Calculated properties

[transition-state theory on rev-vdW-DF2//r²SCAN+rVV10] bare molybdenum(110), reaction Mo(CO)6 → Mo(CO)5* + CO* at a full inhibitor layer of C6H6 (bound by C6H6 → C6H5* + ½ H2; 2.6 per nm²), A = 1.54 nm², P = 10 Pa (remark: not checked against measurements; from a constrained structure, not a true saddle; the inhibitors move aside, over an unknown barrier; the rate leaves out the wait in a deeper state, so may be far too fast; the top may be a constrained point on the way into the layer; with estimated vibrations): log10 of the rate constant from the adsorbed state in s⁻¹ at 250 °C = 3.3
[transition-state theory on rev-vdW-DF2//r²SCAN+rVV10] methylated amorphous SiO2 (a model of SiOCH), with 2.8 Si-CH3 and 1.4 OH per nm², reaction nPrCOOH → C4H7O2* + H* (by O-H scission, opening one of the surface's Si-O bonds; nPrCOOH = butanoic acid), 1.45 nm² cell, gas at 10 Pa (remark: this method missed its lab check on sticking probabilities; one patch of a glass that a learned potential made; the slab may have a lower form; with estimated vibrations): log10 of the rate constant from the adsorbed state in s⁻¹ at 250 °C = -3.7
[transition-state theory on optB88-vdW//r²SCAN+rVV10] amorphous Si3N4, surface groups: 4.3 NH2/nm² + 4.3 NH/nm², reaction N-H* + Ti(NMe2)4 → N-Ti(NMe2)3* + HNMe2 (Ti(NMe2)4 = tetrakis(dimethylamido)titanium) at a full inhibitor layer of acetylacetone (enol) (bound by Hacac + NH2* → C5H7O2* + NH3; 3.4 per nm²), A = 1.16 nm², P = 10 Pa (remark: not checked against measurements; from a constrained structure, not a true saddle; its edge-sharing tetrahedra may be unusually reactive; one patch of a glass that a learned potential made; the slab has a lower form; with estimated vibrations): log10 of the rate constant from the adsorbed state in s⁻¹ at 250 °C = -58.1
[transition-state theory on optB88-vdW//r²SCAN+rVV10] bare copper(111), reaction Hf(NEtMe)4 → Hf(NEtMe)3* + NEtMe* (Hf(NEtMe)4 = tetrakis(ethylmethylamido)hafnium) at a full inhibitor layer of butanethiol (bound by BuSH → C4H9S* + ½ H2; 6.1 per nm²), less one molecule per cell,, A = 1.48 nm², P = 10 Pa (remark: not checked against measurements; a surface atom is drawn up, over an unknown barrier; from a constrained structure, not a true saddle; with estimated vibrations): log10 of the rate constant from the adsorbed state in s⁻¹ at 250 °C = -21.5